| formula | system | functional | remark | barrier to permeation (highest point of the easiest path through the glass, relative to the free gas) [eV] | barrier to diffusion (highest point of the easiest path through the glass, relative to the lowest site) [eV] |
|---|---|---|---|---|---|
| densified amorphous SiO2 | one Xe atom, at one cell's bottleneck, in a ring of 7 Si and 7 O atoms, centred 1.89 Å from the nearest atom of the undisturbed glass, closest contact Xe to O 2.73 Å | PBE0-D3(BJ) on r2SCAN+rVV10 geometries | not checked against measurements; the glass is a bond-switching model | 4.51 | 3.84 |